DFT results

When a Ge-for-Si substitution neighboring a Ge-for-Si substitution in alpha-quartz SiO₂ in P3₂21 (charge -1, spin 1/2, about C1 symmetry, nucleus: O with 2 Ge at 1.72 to 1.92 Å, 1.92 Å from the atom with the most spin) is calculated with DD-PBE0 on HSE06 geometries (remark: this charge is never the stable one), the isotropic ¹⁷O hyperfine coupling a is -141 MHz, the axial ¹⁷O hyperfine coupling b (A∥ = a + 2b) is -43.8 MHz and the net spin on the atom (in its Voronoi cell) is 0.253 electrons.
We ran HSE06 hybrid DFT on an In-for-Al substitution in α-Al₂O₃ (charge +1, spin 1/2, about C1 symmetry, nucleus: O with 4 Al at 1.89 to 2.10 Å, 2.39 Å from the atom with the most spin) and found that its isotropic ¹⁷O hyperfine coupling a is -38.6 MHz, its axial ¹⁷O hyperfine coupling b (A∥ = a + 2b) is -57.9 MHz, its quadrupole coupling eQVzz/h of ¹⁷O is -4.72 MHz, its field-gradient asymmetry η is 0.31, its net spin on the atom (in its Voronoi cell) is 0.350 electrons and its net s spin on the atom (in its PAW sphere) is 0.007 electrons.
We ran DD-PBE0 on HSE06 geometries on a magnesium–oxygen divacancy in MgO (charge +1, spin 1/2, about C4v symmetry, nucleus: O with 5 Mg at 2.14 to 2.24 Å, with the most spin) and found that its isotropic ¹⁷O hyperfine coupling a is -52.4 MHz, its axial ¹⁷O hyperfine coupling b (A∥ = a + 2b) is -126 MHz, its quadrupole coupling eQVzz/h of ¹⁷O is -16.0 MHz and its net spin on the atom (in its Voronoi cell) is 0.857 electrons.
We ran DD-PBE0 on HSE06 geometries on a native O interstitial neighboring a native O interstitial in HfZrO₄ in Pc (polar orthorhombic phase, Hf and Zr in alternate (001) planes, charge -1, spin 1/2, about C1 symmetry, nucleus: O with 1 O at 2.01 Å, 2 Hf at 2.06 to 2.46 Å and 1 Zr at 2.10 Å, part of the defect and with the most spin) (remark: this charge is never the stable one) and found that its isotropic ¹⁷O hyperfine coupling a is -57.5 MHz, its axial ¹⁷O hyperfine coupling b (A∥ = a + 2b) is -88.8 MHz, its quadrupole coupling eQVzz/h of ¹⁷O is -8.15 MHz and its net spin on the atom (in its Voronoi cell) is 0.542 electrons.
We ran HSE06 hybrid DFT on an Au-for-Hf substitution in monoclinic HfO₂ (charge 0, spin 1/2, about C1 symmetry, nucleus: O with 3 Hf at 2.06 to 2.16 Å and 1 O at 2.36 Å, 2.36 Å from the atom with the most spin) (remark: this charge is never the stable one) and found that its isotropic ¹⁷O hyperfine coupling a is -35.6 MHz, its axial ¹⁷O hyperfine coupling b (A∥ = a + 2b) is -30.0 MHz, its quadrupole coupling eQVzz/h of ¹⁷O is -2.31 MHz, its field-gradient asymmetry η is 0.46, its net spin on the atom (in its Voronoi cell) is 0.177 electrons and its net s spin on the atom (in its PAW sphere) is 0.006 electrons.
When La on Zr's site in monoclinic ZrO2 in P21/c (charge 0, spin 1/2, about C1 symmetry, nucleus: O with 2 Zr at 2.05 to 2.12 Å, 1 O at 2.10 Å and 1 La at 2.37 Å, with the most spin) is calculated with HSE06 hybrid DFT (remark: a lower, rearranged state exists), the isotropic ¹⁷O hyperfine coupling a is -56.7 MHz, the axial ¹⁷O hyperfine coupling b (A∥ = a + 2b) is -80.6 MHz, the quadrupole coupling eQVzz/h of ¹⁷O is -8.20 MHz, the field-gradient asymmetry η is 0.29, the net spin on the atom (in its Voronoi cell) is 0.490 electrons and the net s spin on the atom (in its PAW sphere) is 0.010 electrons.
We ran PBEsol on HSE06 geometries on Zn on Ga's site next to Zn on Ga's site in InGaZnO4 in P2/m (Ga and Zn ordered in rows, charge -1, spin 1/2, about Cs symmetry, nucleus: O with 3 Zn at 2.00 to 2.04 Å, with the most spin) and found that its isotropic ¹⁷O hyperfine coupling a is -23.9 MHz, its axial ¹⁷O hyperfine coupling b (A∥ = a + 2b) is -71.7 MHz, its quadrupole coupling eQVzz/h of ¹⁷O is -6.00 MHz and its net spin on the atom (in its Voronoi cell) is 0.484 electrons.
We ran PBEsol on HSE06 geometries on an Al-for-Si substitution neighboring H at an interstitial site in Si₂N₂O in Cmc2₁ (charge +1, spin 1/2, about C1 symmetry, nucleus: O with 2 Si at 1.60 to 1.64 Å, 2.64 Å from the atom with the most spin) and found that its isotropic ¹⁷O hyperfine coupling a is -5.86 MHz, its axial ¹⁷O hyperfine coupling b (A∥ = a + 2b) is -5.54 MHz, its quadrupole coupling eQVzz/h of ¹⁷O is -4.48 MHz and its net spin on the atom (in its Voronoi cell) is 0.032 electrons.
When a vacancy on the Ga sublattice in monoclinic Ga₂O₃ (charge 0, spin 1/2, on the Ga site with 4 O at a mean 1.84 Å, about C1 symmetry, nucleus: O with 3 Ga at 1.84 to 1.92 Å, 2.56 Å from the atom with the most spin) is calculated with HSE06 hybrid DFT (remark: this charge is never the stable one), the isotropic ¹⁷O hyperfine coupling a is -4.94 MHz, the axial ¹⁷O hyperfine coupling b (A∥ = a + 2b) is -2.73 MHz, the quadrupole coupling eQVzz/h of ¹⁷O is 6.91 MHz, the field-gradient asymmetry η is 0.09, the net spin on the atom (in its Voronoi cell) is 0.013 electrons and the net s spin on the atom (in its PAW sphere) is 0.001 electrons.
When a Cu-for-Ti substitution in rutile TiO₂ in P4₂/mnm (charge 0, spin 3/2, about C1 symmetry, nucleus: O with 2 Ti at 1.87 to 1.98 Å and 1 Cu at 1.97 Å, 1.97 Å from the atom with the most spin, mean of 2 alike) is calculated with DD-PBE0 on HSE06 geometries (remark: a lower, rearranged state exists), the isotropic ¹⁷O hyperfine coupling a is -21.8 MHz, the axial ¹⁷O hyperfine coupling b (A∥ = a + 2b) is -6.71 MHz, the quadrupole coupling eQVzz/h of ¹⁷O is -4.19 MHz and the net spin on the atom (in its Voronoi cell) is 0.135 electrons.
When N at an interstitial site in bixbyite In₂O₃ (charge 0, spin 1/2, about C1 symmetry, nucleus: O with 1 N at 1.34 Å and 2 In at 2.07 to 2.34 Å, part of the defect, 1.34 Å from the atom with the most spin) is calculated with PBEsol on HSE06 geometries, the isotropic ¹⁷O hyperfine coupling a is -15.3 MHz, the axial ¹⁷O hyperfine coupling b (A∥ = a + 2b) is -59.0 MHz, the quadrupole coupling eQVzz/h of ¹⁷O is -9.87 MHz and the net spin on the atom (in its Voronoi cell) is 0.348 electrons.
When a vacancy on the Hf sublattice neighboring H at an interstitial site in HfSiO₄ in I4₁/amd (charge 0, spin 1/2, about C1 symmetry, nucleus: O with 1 Si at 1.70 Å and 1 Hf at 2.40 Å, with the most spin) is calculated with DD-PBE0 on HSE06 geometries (remark: this charge is never the stable one), the isotropic ¹⁷O hyperfine coupling a is -41.9 MHz, the axial ¹⁷O hyperfine coupling b (A∥ = a + 2b) is -132 MHz, the quadrupole coupling eQVzz/h of ¹⁷O is -15.0 MHz and the net spin on the atom (in its Voronoi cell) is 0.899 electrons.
When C on O's site in rutile SnO2 in P42/mnm (charge -1, spin 1/2, about C2v symmetry, nucleus: O with 3 Sn at 2.04 to 2.11 Å, 3.0 Å from the atom with the most spin, mean of 4 alike) is calculated with PBEsol on HSE06 geometries, the isotropic ¹⁷O hyperfine coupling a is -1.19 MHz, the axial ¹⁷O hyperfine coupling b (A∥ = a + 2b) is -1.84 MHz, the quadrupole coupling eQVzz/h of ¹⁷O is 6.33 MHz and the net spin on the atom (in its Voronoi cell) is 0.009 electrons.
We ran PBEsol on HSE06 geometries on an In-for-Zn substitution neighboring a vacancy on the Zn sublattice in ZnO (charge +1, spin 1, about Cs symmetry, nucleus: O with 4 Zn at 1.96 to 1.98 Å, 3.02 Å from the atom with the most spin, mean of 2 alike) and found that its isotropic ¹⁷O hyperfine coupling a is -0.40 MHz, its axial ¹⁷O hyperfine coupling b (A∥ = a + 2b) is -3.03 MHz, its quadrupole coupling eQVzz/h of ¹⁷O is -0.54 MHz and its net spin on the atom (in its Voronoi cell) is 0.042 electrons.